Computed values

[PBEsol] tetragonal Pd8V [#139], Zn-on-Pd substitution (next to 10 Pd and 2 V), 1 of 24 replaced: DOS near E_F (about ±0.4 eV) = 0.932 states/eV per atom
[r²SCAN] orthorhombic In2Mg5Sr [#71], (0 1 0) face, 13.0 Å thick film: average distance from each atom to its closest neighbor = 2.985 Å, film thickness measured between the outermost atomic centers = 11.43 Å, minimum interatomic distance = 2.860 Å
[r2SCAN+D3(BJ)] 1T-TaS2, two-dimensional structure, 1L: DOS near E_F (about ±0.2 eV) = 0.520 states/eV per atom
[r²SCAN] orthorhombic IrFe5 [#65], (1 0 0) face, 8.1 Å thick film: total magnetic moment per atom = 2.50 μ_B/atom
[HSE06] chalcopyrite GaCuSe2: calculated largest gap near E_F = 1.354 eV, calculated HOMO-LUMO gap = 1.354 eV [experimental value: band gap = 1.68 eV (chalcopyrite, 300 K)]
[LDA] tetragonal InAgY4 [#123], (1 1 0) face, 10.0 Å thick film (remark: doubtful: it includes the strain energy of another functional's geometry): surface energy per unit area = 1.14 J m⁻²
[vdW-DF-C09] rhombohedral NbTiC [#160], neutral vacancy on the Ti sublattice (site 1 of 2), 24-atom supercell, referenced to the pure elements (remark: doubtful: it includes the strain energy of another functional's geometry): defect formation energy = 4.59 eV
[r2SCAN+rVV10] LaRh2SbAs [P4/nmm], (100) surface, 8.8 Å film: vacuum work function = 4.06 eV
[r²SCAN] tetragonal Cu4Ca2Si3P [#99], Se-on-P substitution, 1 of 4 replaced: DOS near E_F (about ±0.4 eV) = 0.239 states/eV per atom
[r2SCAN+D3(BJ)-ATM] monoclinic HgRbF2Br [#11], (0 1 0) face, 9.7 Å thick film: electron affinity χ = 3.50 eV
[PET-MAD-S 1.6+D3(BJ) (machine-learned potential)] tetragonal In2CaTe4 [#97]: ΔH_f = -0.80 eV/atom
[PBEsol] delta-Al3Pd2, Li-on-Al substitution (11-fold site), 1 of 18 replaced: DOS near E_F (about ±0.4 eV) = 0.280 states/eV per atom
[LAK] orthorhombic PbMg7Ge4 [#44], intermediate defect pair (remark: doubtful): DOS near E_F (about ±0.4 eV) = 0.247 states/eV per atom
[PBEsol+DMFT] monoclinic NbMo2VS8 [#8], neutral vacancy on the Mo sublattice (site 2 of 2), 24 atoms per supercell: largest long-lived d-shell local moment in the paramagnetic state = 0.312 μB, largest instantaneous d-shell magnetic moment = 1.811 μB
[r2SCAN+SOC] rhombohedral Al2Mo4WTa [#166], neutral antisite Al on the Mo sublattice (8-fold site), 32 atoms per supercell: DOS near E_F (about ±0.4 eV) = 0.816 states/eV per atom
[r²SCAN] Hf7CrZn4N4 [Cm]: total magnetic moment per atom = 0.09 μ_B/atom
[PBEsol+DMFT] ScMn2Ga4 [I4/mmm], (101) surface, 7.9 Å film: largest long-lived d-shell local moment in the paramagnetic state = 3.607 μB, largest instantaneous d-shell magnetic moment = 3.745 μB
[PBEsol] tetragonal BaNa2SiSe4 [#121]: elastic constant C44 = 11.50 GPa
[LDA] RbAuSeS2 [C2/c], (001) surface, 13.7 Å film: electron affinity χ = 3.31 eV
[HSEsol] AuAg4In [P3m1], (11-20) surface, 7.4 Å film: vacuum work function = 4.26 eV
[HSE06] ScNi2Al3 [P63/mmc], Au substituting for Ni, 1 in 16: DOS near E_F (about ±0.4 eV) = 0.307 states/eV per atom
[HSE06] MnFe2Ni [P4mm], (110) surface, 5.2 Å film: calculated energy band gap = 0.00 eV
[r²SCAN] orthorhombic Pb2MgSSe2 [#44], (1 0 0) face, 10.2 Å thick film: average distance from each atom to its closest neighbor = 2.733 Å, film thickness measured between the outermost atomic centers = 8.463 Å, minimum interatomic distance = 2.436 Å
[r²SCAN] rhombohedral Zn3Cd2Se5 [#160], (11-20) face, 6.1 Å thick film: calculated energy band gap = 2.15 eV